Simulation summary

We ran GGA-PBEsol on ordered GaP0.5As0.5 (space group #115) and found that its lowest optical phonon frequency at Γ (imaginary shown as negative) is 68.32 cm^-1.
When tin germanide (SnGe2) (space group #58) is calculated with PET-OMAD-S (machine-learned potential) (remark: doubtful: it relaxed to a cell whose proportions differ from the given one's by over 8%), the V/N is 23.1 Å³ per atom.
When hafnium niobium molybdenum nitride (Hf3Nb2Mo3N8) (space group #6) is calculated with PET-OMat-S (machine-learned potential), the V/N is 11.1 Å³ per atom.
When ordered PbZr0.5Ti0.5O3 (space group #99) is calculated with HSE, the theoretical VBM–CBM gap is 2.99 eV.